Calculated properties

Task: estimate the r2SCAN+rVV10 result for In 4-mer on clean Ge(100) reconstructed p(2×2) with buckled dimers (putative global minimum, unreacted with the surface) (remark: this method missed its lab check; may include a change of the surface itself).
Answer: energy to detach one atom as an isolated adatom 0.35 eV

Task: estimate the ωB97X-D3(BJ) result for the gas-phase ligand exchange BHBr2 + BH3 → BH2Br + BH2Br.
Answer: B-H distance (new bond in the product) 1.19 Å, B-H Mayer bond order (new bond in the product) 0.98, B-Br distance (new bond in the product) 1.89 Å, B-Br Mayer bond order (new bond in the product) 1.34 and Hirshfeld charge on the B in the product 0.15 e

Q: What does r2SCAN+rVV10 on rev-vdW-DF2 geometries give for an ordered monolayer of the alkyne C14H26 (R-C≡CH → RCC* + ½ H2, R = dodecyl) on pristine (110) facet of Ta (5.21 molecules/nm², 2 per cell) (remark: this kind of calculation missed its lab check; such changes were mostly too negative)?
A: The change in work function on coating is -1.05 eV.

Task: estimate the HSE result for a V_As–F complex near the interface of Al2O3 with Ga-terminated GaAs(001) (interface 1 (cation-terminated upper (001) face of GaAs under Al2O3), 1.7 Å into GaAs) (remark: one site in one model; the defect moves or rebonds away from this site; includes a wider rearrangement of the stack; its depth differs with its charge; not checked against measurements).
Answer: binding energy (positive if bound) relative to interstitial F 8.4 Å into the GaAs (Fermi level at the CBM of GaAs) 1.43 eV

Task: estimate the r2SCAN-D4//ωB97X-D3(BJ) result for gaseous CoCp(CO)(CNMe) (name: carbonyl(cyclopentadienyl)(methyl isocyanide)cobalt) (remark: the double hybrid and the other functionals disagree).
Answer: vertical ionization energy 6.51 eV

Q: What does r²SCAN give for boron trapped by the tantalum vacancy in TaN [P-62m] (minimum-energy V_Ta site, B neighbors: 2 N) (remark: rough, from a coarse k-mesh)?
A: The relaxation volume is -4.0 Å³.

Q: What does B3LYP-D4/C-PCM give for the first intermediate in H3PO4-induced Si–O bond rupture in water for a SiF3–OSi(OH)3 cluster representing SiO2 (1 further explicit water, etchant at 1 mol/L, associative path; at this point: adduct)?
A: The Si-O distance (bond to the leaving group) is 1.640 Å.

Task: estimate the HSE result for W on Hf's site next to interstitial H in HfZrO4 [Pc] (net spin 2 μB at charge -1 and 1 μB at charge -2, in a metastable form at charge -2).
Answer: mass-weighted displacement ΔQ between the charge states (-1/-2) 5.09 amu^½ Å and largest displacement of an atom between the charge states (-1/-2) 0.26 Å

Q: What does r²SCAN give for zirconium in place of an hafnium atom in amorphous Hf41Si11N48 (averaged over sites) (remark: not checked against measurements; a learned potential made the glass; sites were chosen for an easy hop of the host's atom)?
A: The binding energy to a neighbouring Hf vacancy (positive if they attract) is 0.02 eV, the barrier to hop into a neighbouring Hf vacancy is 1.78 eV and the activation energy of the vacancy hop relative to Hf's own (barrier difference less binding) is -0.05 eV.

Q: What does LAK with a full core hole on r2SCAN geometries give for an O atom (neighbours Zn at 1.86 Å (which has 4 O), Zn at 1.90 Å (4 O), Zn at 1.91 Å (5 O)) in amorphous In-Zn oxide (In:Zn = 1:5) (defect-free, quenched sample 6, rearranged to a lower form, 1 eV broadening, energy scale calibrated to ZnO's measured peak) (remark: not checked against measurements; a learned potential made the glass)?
A: The peak cross-section of the O K-edge absorption (1st of 4 peaks) is 0.89 Mb, the peak cross-section of the O K-edge absorption (2nd of 4 peaks) is 0.72 Mb, the peak cross-section of the O K-edge absorption (3rd of 4 peaks) is 0.68 Mb and the peak cross-section of the O K-edge absorption (4th of 4 peaks) is 0.43 Mb.

Task: estimate the optB86b-vdW result for a bilayer of α-In2Se3-type Al2Te3 (fourfold side down) on α-In2Se3-type Al2Te3 (fourfold side up) sliding from AcBbA BaAcB to AcBbA CbBaC stacking (site order: bottom to top, uppercase = anion) (remark: not checked against measurements).
Answer: lattice constant (fixed at the lone layer's) 4.090 Å

Task: estimate the PBEsol ΔSCF on r2SCAN+rVV10 geometries result for a Cl atom (bonded to Mo) of intact adsorbed MoO2Cl2 on bare Si(100), with buckled dimers (p(2×2)) (coverage 0.85 per nm²) (remark: not checked against measurements; at best metastable, as a reacted form is lower; less sure, as electrons probably drifted into a level that the hole pulls down).
Answer: core-level Cl 2p3/2 binding-energy shift (relative to Cl bonded to Mo in gaseous MoO2Cl2) -2.67 eV

Q: What does r2SCAN with a full core hole give for an O atom (neighbours Ga at 1.81 Å (which has 4 O), Ga at 1.83 Å (4 O), In at 2.18 Å (6 O)) in low-density amorphous InGaZnO4 (5.53 g/cm³) (pristine, quenched model 5, 1 eV broadening, energies calibrated against the measured ZnO peak) (remark: not checked against measurements; a learned potential made the glass)?
A: The peak cross-section of the O K-edge absorption (1st of 3 peaks) is 0.87 Mb, the peak cross-section of the O K-edge absorption (2nd of 3 peaks) is 1.04 Mb and the peak cross-section of the O K-edge absorption (3rd of 3 peaks) is 0.37 Mb.

Task: estimate the r2SCAN-D4/SMD//B3LYP-D4 result for aqueous Zr-O scission with H2O2 as the etching species (no O-O cleavage, Zr(OH)F2-OZr(OH)3 cluster for ZrO2) (with 3 more explicit water molecules and 1 mol dm⁻³ etchant, entering group attaches to the metal first, not the most favourable route found) (remark: this method missed its lab check; the metal has fewer neighbors than in many solids, so may react far more easily than its film; the metal may hold too few waters; ωB97M-V's barriers on metals are below measured ones; forms with a further bridge, which can be much lower, were left out).
Answer: Gibbs energy barrier at 25 °C (largest rise from the reactants or any minimum reached first) 59.7 kJ/mol

Q: What does transition-state theory on r2SCAN+rVV10 give for Ag₁ on the siloxane-bridged α-quartz SiO2(0001) surface (remark: this method missed its lab check on barriers; the search for paths was incomplete; a saddle lies slightly off the traced path; the prefactor is assumed, and may be tenfold off; only a scale, as the barrier is under 3 kT)?
A: The rate per path of hopping in the second easiest direction (25 °C) is 4.4e+11 s⁻¹, the rate per path of hopping in the second easiest direction (100 °C) is 9.4e+11 s⁻¹, the rate per path of hopping in the second easiest direction (250 °C) is 2.4e+12 s⁻¹ and the rate per path of hopping in the second easiest direction (400 °C) is 4.3e+12 s⁻¹.

Task: estimate the r2SCAN ΔSCF result for an In atom (with a share of the trapped electrons; neighbours O at 2.07, 2.19, 2.25, 2.29 and 2.43 Å; nearest metal In at 2.86 Å; 2.15 Å from the defect) at an O vacancy holding one H (charge -1; as H on metal; the missing O was bonded to 3 In and 1 Ga; nearest metals In at 1.9 Å, Ga at 2.1 Å, In at 2.1 Å, In at 2.6 Å and In at 3.3 Å) in a-InGaO (In:Ga = 2:1) (remark: not checked against measurements; a learned potential made the glass; the structure isn't a minimum in HSE06; it may ionize in a larger cell; metals trap two of the electrons, and in HSE06 such forms are almost never as stable as charge +1; without the cell's charged background, about 0.2 eV higher per unit of positive charge).
Answer: core-level In 3d binding-energy shift (relative to its element's mean in the defect-free film) -0.56 eV